Computed values

[HSE06] GaAl3As2Sb2 [P3m1], (11-20) surface, 6.3 Å film: surface energy = 0.6 J/m²
[r2SCAN+SOC] tetragonal Zr6Ru2LiZn3 [I4mm]: density of states within about 0.4 eV of the Fermi level = 0.568 states/eV per atom, energy of mixing from Zr3RuZn2 and Zr3RuLi2 in the P4/mmm structure = -24.16 meV/atom
[SCAN+rVV10] NbW4 [C2/m], (110) surface, 12.7 Å film: work function = 4.6 eV
[PBEsol] Cs2NaErCl6 [Fm-3m], Sc substituting for Er, 1 in 4 (remark: doubtful: the cells may be in different spin or electronic states, so their differences needn't come from the stated change): substitution energy = -0.6 eV